Computed values

At the HSE06 + SOC level, electrons in Cs2LiScCl6 (R-3m) (remark: The electrons are so heavy that they may hop rather than move in bands, which the calculation assumes) shows a Seebeck coefficient at 300 K (doping 1e+18 per cm³) of -736 μV/K, a Seebeck coefficient at 300 K (doping 1e+19 per cm³) of -538 μV/K, a Seebeck coefficient at 300 K (doping 1e+20 per cm³) of -342 μV/K and a Seebeck coefficient at 300 K (doping 1e+21 per cm³) of -157 μV/K.
At the r²SCAN + SOC level, n-type carriers in SrCF (C2/m) shows a Seebeck coefficient at 300 K (doping 1e+18 per cm³) of -563 μV/K, a Seebeck coefficient at 300 K (doping 1e+19 per cm³) of -366 μV/K, a Seebeck coefficient at 300 K (doping 1e+20 per cm³) of -179 μV/K and a Seebeck coefficient at 300 K (doping 1e+21 per cm³) of -58 μV/K.
According to r²SCAN + SOC, n-type carriers in Bi2MgSe4 (R-3m) (remark: The undoped crystal's own electrons and holes change the coefficient by 10 μV/K or more up to 10¹⁸ per cm³ at 600 K and up to 10¹⁹ at 900 K, and the second set's often at heavier doping and lower temperature too. Those values hang on the gap, and on giving electrons and holes the same relaxation time. r2SCAN usually makes a gap too narrow. HSE06 gives these bands a gap of 0.51 eV) has a Seebeck coefficient at 300 K (doping 1e+18 per cm³) of -290 μV/K, a Seebeck coefficient at 300 K (doping 1e+19 per cm³) of -125 μV/K and a Seebeck coefficient at 300 K (doping 1e+20 per cm³) of -37 μV/K.
According to HSE06 + SOC, n-type carriers in BiTeCl (P63mc) has a Seebeck coefficient at 300 K (doping 1e+18 per cm³) of -334 μV/K, a Seebeck coefficient at 300 K (doping 1e+19 per cm³) of -151 μV/K and a Seebeck coefficient at 300 K (doping 1e+20 per cm³) of -50 μV/K.
According to r²SCAN + SOC, n-type carriers in Zr3O3N2 (Cm) has a Seebeck coefficient at 300 K (doping 1e+18 per cm³) of -584 μV/K, a Seebeck coefficient at 300 K (doping 1e+19 per cm³) of -386 μV/K, a Seebeck coefficient at 300 K (doping 1e+20 per cm³) of -195 μV/K and a Seebeck coefficient at 300 K (doping 1e+21 per cm³) of -67 μV/K.
At the HSE06 + SOC level, n-type carriers in Mg2Si2AsP3 (C2) shows a Seebeck coefficient at 300 K (doping 1e+18 per cm³) of -356 μV/K, a Seebeck coefficient at 300 K (doping 1e+19 per cm³) of -171 μV/K and a Seebeck coefficient at 300 K (doping 1e+20 per cm³) of -51 μV/K.
At the r²SCAN + SOC level, hole transport in Pb2Ti3O8 (C2/m) shows a Seebeck coefficient at 300 K (doping 1e+18 per cm³) of 464 μV/K, a Seebeck coefficient at 300 K (doping 1e+19 per cm³) of 269 μV/K, a Seebeck coefficient at 300 K (doping 1e+20 per cm³) of 104 μV/K and a Seebeck coefficient at 300 K (doping 1e+21 per cm³) of 27 μV/K.
According to r²SCAN + SOC, hole transport in TiAs2O7 (C2/c) has a Seebeck coefficient at 300 K (doping 1e+18 per cm³) of 683 μV/K, a Seebeck coefficient at 300 K (doping 1e+19 per cm³) of 485 μV/K, a Seebeck coefficient at 300 K (doping 1e+20 per cm³) of 289 μV/K and a Seebeck coefficient at 300 K (doping 1e+21 per cm³) of 114 μV/K.
According to HSE06 + SOC, hole transport in glaserite-type K3NaCr2O8 has a Seebeck coefficient at 300 K (doping 1e+18 per cm³) of 794 μV/K, a Seebeck coefficient at 300 K (doping 1e+19 per cm³) of 595 μV/K, a Seebeck coefficient at 300 K (doping 1e+20 per cm³) of 398 μV/K and a Seebeck coefficient at 300 K (doping 1e+21 per cm³) of 204 μV/K.
At the r²SCAN + SOC level, electrons in HfZrO4 (P-1) shows a Seebeck coefficient at 300 K (doping 1e+18 per cm³) of -595 μV/K, a Seebeck coefficient at 300 K (doping 1e+19 per cm³) of -398 μV/K, a Seebeck coefficient at 300 K (doping 1e+20 per cm³) of -208 μV/K and a Seebeck coefficient at 300 K (doping 1e+21 per cm³) of -70 μV/K.
According to r²SCAN + SOC, hole transport in Mg2HgS3 (Fdd2) has a Seebeck coefficient at 300 K (doping 1e+18 per cm³) of 622 μV/K, a Seebeck coefficient at 300 K (doping 1e+19 per cm³) of 425 μV/K, a Seebeck coefficient at 300 K (doping 1e+20 per cm³) of 234 μV/K and a Seebeck coefficient at 300 K (doping 1e+21 per cm³) of 84 μV/K.
At the r²SCAN + SOC level, electrons in IrBiP (P21/c) (remark: The undoped crystal's own electrons and holes change the coefficient by 10 μV/K or more up to 10¹⁸ per cm³ at 300 K, up to 10¹⁹ at 600 K and up to 10²⁰ at 900 K, and the second set's often at heavier doping and lower temperature too. Those values, of which some even have their sign reversed, hang on the gap, and on giving electrons and holes the same relaxation time. r2SCAN usually makes a gap too narrow. HSE06 gives these bands a gap of 0.44 eV) shows a Seebeck coefficient at 300 K (doping 1e+18 per cm³) of -390 μV/K, a Seebeck coefficient at 300 K (doping 1e+19 per cm³) of -296 μV/K, a Seebeck coefficient at 300 K (doping 1e+20 per cm³) of -112 μV/K and a Seebeck coefficient at 300 K (doping 1e+21 per cm³) of -39 μV/K.
At the r²SCAN + SOC level, electrons in AgCuHgSiSe4 (I-4) (remark: The undoped crystal's own electrons and holes change the coefficient by 10 μV/K or more up to 10¹⁸ per cm³ at 600 K and up to 10¹⁹ at 900 K, and the second set's often at heavier doping and lower temperature too. Those values hang on the gap, and on giving electrons and holes the same relaxation time. r2SCAN usually makes a gap too narrow. HSE06 gives these bands a gap of 0.80 eV) shows a Seebeck coefficient at 300 K (doping 1e+18 per cm³) of -147 μV/K, a Seebeck coefficient at 300 K (doping 1e+19 per cm³) of -58 μV/K and a Seebeck coefficient at 300 K (doping 1e+20 per cm³) of -51 μV/K.
At the r²SCAN + SOC level, hole transport in C7H7LaN2O8 (P-1) (remark: The holes are so heavy that they may hop rather than move in bands, which the calculation assumes) shows a Seebeck coefficient at 300 K (doping 1e+18 per cm³) of 716 μV/K, a Seebeck coefficient at 300 K (doping 1e+19 per cm³) of 517 μV/K, a Seebeck coefficient at 300 K (doping 1e+20 per cm³) of 318 μV/K and a Seebeck coefficient at 300 K (doping 1e+21 per cm³) of 112 μV/K.
At the r²SCAN + SOC level, holes in PdF4 (Fdd2) (remark: The undoped crystal's own electrons and holes change the coefficient by 10 μV/K or more up to 10¹⁹ per cm³ at 900 K, and the second set's often at heavier doping and lower temperature too. Those values hang on the gap, and on giving electrons and holes the same relaxation time. r2SCAN usually makes a gap too narrow. HSE06 gives these bands a gap of 2.97 eV; The holes are so heavy that they may hop rather than move in bands, which the calculation assumes) shows a Seebeck coefficient at 300 K (doping 1e+18 per cm³) of 778 μV/K, a Seebeck coefficient at 300 K (doping 1e+19 per cm³) of 580 μV/K, a Seebeck coefficient at 300 K (doping 1e+20 per cm³) of 383 μV/K and a Seebeck coefficient at 300 K (doping 1e+21 per cm³) of 196 μV/K.
According to r²SCAN + SOC, n-type carriers in Mg5Te4S (I-4m2) has a Seebeck coefficient at 300 K (doping 1e+18 per cm³) of -333 μV/K, a Seebeck coefficient at 300 K (doping 1e+19 per cm³) of -153 μV/K and a Seebeck coefficient at 300 K (doping 1e+20 per cm³) of -46 μV/K.
According to r²SCAN + SOC, n-type carriers in BaPt4As6 (C2/c) (remark: The undoped crystal's own electrons and holes change the coefficient by 10 μV/K or more up to 10¹⁸ per cm³ at 600 K and up to 10¹⁹ at 900 K, and the second set's often at heavier doping and lower temperature too. Those values hang on the gap, and on giving electrons and holes the same relaxation time. r2SCAN usually makes a gap too narrow. HSE06 gives these bands a gap of 0.64 eV) has a Seebeck coefficient at 300 K (doping 1e+18 per cm³) of -417 μV/K, a Seebeck coefficient at 300 K (doping 1e+19 per cm³) of -226 μV/K, a Seebeck coefficient at 300 K (doping 1e+20 per cm³) of -79 μV/K and a Seebeck coefficient at 300 K (doping 1e+21 per cm³) of -26 μV/K.
According to r²SCAN + SOC, n-type carriers in BaNiC2 (Amm2) (remark: The undoped crystal's own electrons and holes change the coefficient by 10 μV/K or more up to 10¹⁸ per cm³ at 300 K, up to 10¹⁹ at 600 K and up to 10²⁰ at 900 K, and the second set's often at heavier doping and lower temperature too. Those values hang on the gap, and on giving electrons and holes the same relaxation time. r2SCAN usually makes a gap too narrow. HSE06 gives these bands a gap of 0.77 eV) has a Seebeck coefficient at 300 K (doping 1e+18 per cm³) of -639 μV/K, a Seebeck coefficient at 300 K (doping 1e+19 per cm³) of -457 μV/K, a Seebeck coefficient at 300 K (doping 1e+20 per cm³) of -264 μV/K and a Seebeck coefficient at 300 K (doping 1e+21 per cm³) of -93 μV/K.
At the r²SCAN + SOC level, n-type carriers in Ag3BiS3 (R3c) (remark: The undoped crystal's own electrons and holes change the coefficient by 10 μV/K or more up to 10¹⁹ per cm³ at 900 K, and the second set's often at heavier doping and lower temperature too. Those values hang on the gap, and on giving electrons and holes the same relaxation time. r2SCAN usually makes a gap too narrow. HSE06 gives these bands a gap of 1.28 eV) shows a Seebeck coefficient at 300 K (doping 1e+18 per cm³) of -534 μV/K, a Seebeck coefficient at 300 K (doping 1e+19 per cm³) of -337 μV/K, a Seebeck coefficient at 300 K (doping 1e+20 per cm³) of -152 μV/K and a Seebeck coefficient at 300 K (doping 1e+21 per cm³) of -38 μV/K.
At the HSE06 + SOC level, n-type carriers in Ag3CrO4Cl (P4/nmm) shows a Seebeck coefficient at 300 K (doping 1e+18 per cm³) of -612 μV/K, a Seebeck coefficient at 300 K (doping 1e+19 per cm³) of -416 μV/K, a Seebeck coefficient at 300 K (doping 1e+20 per cm³) of -229 μV/K and a Seebeck coefficient at 300 K (doping 1e+21 per cm³) of -84 μV/K.
According to HSE, hole transport in DyCuSn (P63/mmc) has a Seebeck coefficient at 300 K (doping 1e+18 per cm³) of -3 μV/K, a Seebeck coefficient at 300 K (doping 1e+19 per cm³) of -3 μV/K, a Seebeck coefficient at 300 K (doping 1e+20 per cm³) of -3 μV/K and a Seebeck coefficient at 300 K (doping 1e+21 per cm³) of -5 μV/K.
At the r²SCAN + SOC level, n-type carriers in CdZnSn2Sb4 (I-4) (remark: The undoped crystal's own electrons and holes change the coefficient by 10 μV/K or more up to 10¹⁸ per cm³ at 300 K, up to 10¹⁹ at 600 K and up to 10¹⁹ at 900 K, and the second set's often at heavier doping and lower temperature too. Those values hang on the gap, and on giving electrons and holes the same relaxation time. r2SCAN usually makes a gap too narrow) shows a Seebeck coefficient at 300 K (doping 1e+18 per cm³) of -136 μV/K, a Seebeck coefficient at 300 K (doping 1e+19 per cm³) of -124 μV/K and a Seebeck coefficient at 300 K (doping 1e+20 per cm³) of -63 μV/K.
According to HSE06 + SOC, n-type carriers in SrSiO3 (P-1) has a Seebeck coefficient at 300 K (doping 1e+18 per cm³) of -398 μV/K, a Seebeck coefficient at 300 K (doping 1e+19 per cm³) of -208 μV/K and a Seebeck coefficient at 300 K (doping 1e+20 per cm³) of -66 μV/K.
At the HSE06 + SOC level, electrons in LiBeSb (P63mc) shows a Seebeck coefficient at 300 K (doping 1e+18 per cm³) of -535 μV/K, a Seebeck coefficient at 300 K (doping 1e+19 per cm³) of -338 μV/K, a Seebeck coefficient at 300 K (doping 1e+20 per cm³) of -156 μV/K and a Seebeck coefficient at 300 K (doping 1e+21 per cm³) of -52 μV/K.